Task: estimate the OFR2 result for As1 Ca1 P2 in P-1.
Answer: formation energy from the elements -0.62 eV/atom

Task: estimate the DD-PBE0 result for NaICl2 in P63/mmc.
Answer: theoretical widest gap in the density of states around E_F 3.692 eV and theoretical E_gap (HOMO-LUMO) 3.692 eV

Task: estimate the SevenNet-0 (machine-learned potential) result for Ca1 La1 Se2 in P4/mmm.
Answer: bulk modulus 56 GPa

Task: estimate the HSE06 result for the Ga2 Ni4 Sr1 Y2(010) surface in C2/m (slab thickness = 8.1 Å).
Answer: work function φ 3.30 eV

Task: estimate the PBEsol result for the (110) surface of Ti2TaFe in P4/mmm (12.6 Å film).
Answer: theoretical bandgap energy 0.00 eV

Task: estimate the rVV10 result for Hf1 S8 Sn1 V2 in Pm.
Answer: theoretical bandgap energy 0.00 eV

Q: What does r²SCAN give for Ni1 V1 in P4/mmm?
A: The V/N is 11.6 Å³/atom.

Q: What does PBEsol give for Ba2 Bi3 O2 Sr4 in I4/mmm?
A: The lattice constant a is 5.052 Å, the c lattice constant is 27.40 Å, the crystallographic density D_x is 6.096 g/cm^3, the mean nearest-neighbour distance is 2.800 Å and the separation of the closest pair of atoms is 2.526 Å.

Q: What does r²SCAN give for Ag substituting for Ga in MnGa4 in Im-3m (1 in 32)?
A: The near-Fermi-level density of states (DOS, window half-width ≈ 0.4 eV) is 0.241 states/eV per atom, the net magnetic moment of the simulation cell (spin only) is 0.000 μB and the largest local spin magnetic moment μ_spin is 1.939 μB.

Q: What does SOGGA give for Br6 In1 Sn1 Y1 in P312?
A: The hole effective mass (harmonic mean over directions) is 1.310 m_e.

Task: estimate the HSE06+D3 result for Hf2ZrS4Se2 in C2.
Answer: V/N 24.0 Å³/atom

Task: estimate the PBEsol+D3 result for a neutral vacancy on the As sublattice (site 3 of 5) in As5 Ga1 In7 P3 in P1 (relative to the pure elements, supercell of 32 atoms) (remark: doubtful: it includes the strain energy of another functional's geometry).
Answer: ΔE_f 2.53 eV